DFT results

r2SCAN meta-GGA run on tungsten interstitial in amorphous Ta3N5, charge state +3, E_F at midgap, averaged over the lowest-energy site of each cell (remark: not checked against measurements; a learned potential made the glass; charge or spin leaves the guest in some cells; the glass settled further in some cells; an electronic state is unsure) finished: E_sol (ref. bulk W) = -2.99 eV, E_sol vs. isolated W atom = -10.91 eV
r²SCAN+rVV10 on r²SCAN geometries run on interstitial Fe atom in amorphous hydrogenated silicon carbonitride, a-SiCN:H, containing 39 at.% H, charge state +1, E_F at midgap, averaged over the lowest-energy site of each cell (remark: not checked against measurements; the glass is a bond-switching model; the glass settled further in some cells) finished: E_sol (ref. bulk Fe) = 2.74 eV, E_sol vs. isolated Fe atom = -2.15 eV